DFT results

Calculations on dissociative ionization of gaseous SnCl2(OH) by electron impact to give SnCl2 + OH⁺ + 2 e⁻ with B2GP-PLYP-D3(BJ)//ωB97X-D3(BJ) (remark: not checked against measurements) yield a thermodynamic threshold (T = 0 K) of 14.69 eV. Calculations on the electron-induced loss of a singly charged bromine cation from gas-phase MoCl3Br2 leaving neutral MoCl3Br and 2 free electrons with B2GP-PLYP-D3(BJ)//ωB97X-D3(BJ) (remark: not checked against measurements) yield a thermodynamic threshold (T = 0 K) of 13.19 eV. With B2GP-PLYP-D3(BJ)//ωB97X-D3(BJ), we obtain for electron-impact ion-pair formation from gas-phase Si2HCl5 giving SiHCl2SiCl2⁺ and Cl⁻ (parent molecule: pentachlorodisilane) (remark: not checked against measurements) a thermodynamic threshold (T = 0 K) of 8.46 eV. Calculations on the gas-phase ion-pair formation e⁻ + TiCpMe → TiCp⁺ + CH3⁻ + e⁻ with B2GP-PLYP-D3(BJ)//ωB97X-D3(BJ) (remark: not checked against measurements) yield a thermodynamic threshold (T = 0 K) of 8.52 eV.